Computed values

B4P3N (Imm2)
functional: r2SCAN+rVV10
electron effective mass: 0.38 m_e

Al3GaIn2Sb6 (No. 157)
functional: DFT (r2SCAN)
electron effective mass: 0.08 m_e

Zn2Ca2SeS3 (No. 5)
functional: hybrid DFT (HSE06)
electron effective mass: 0.25 m_e

In2ScBN4 (No. 12)
functional: DFT-PBEsol
electron effective mass: 0.14 m_e

CdZn3S3Se (R3m)
functional: mBJ
electron effective mass: 0.25 m_e

GaIn2NaBr4 (No. 10)
functional: OFR2
electron effective mass: 0.29 m_e

Sc4CaSrO8 (No. 216)
functional: MS1
electron effective mass: 0.92 m_e

Mg4SiGe3N8 (No. 1)
functional: optB88-vdW
electron effective mass: 0.29 m_e

MgRbSb (No. 129)
functional: WC
electron effective mass: 0.18 m_e

NbTa3Rb4O12 (No. 229)
functional: vdW-DF2
electron effective mass: 0.45 m_e

Zn3CdMg2S6 (No. 156)
functional: DFT-PBEsol
electron effective mass: 0.24 m_e

LaRa2PO6 (No. 225)
functional: DFT (r2SCAN)
remark: doubtful
electron effective mass: 1.63 m_e

ZrRb2F4Cl2 (No. 12)
functional: DFT-PBEsol
electron effective mass: 4.70 m_e

YHSe2 (Pmn21)
functional: optB88-vdW
electron effective mass: 0.95 m_e

PbRb2Sb2 (No. 72)
functional: HISS
electron effective mass: 1.28 m_e

AgCd2AlTe4 (I-42m)
functional: DFT (r2SCAN)
electron effective mass: 0.12 m_e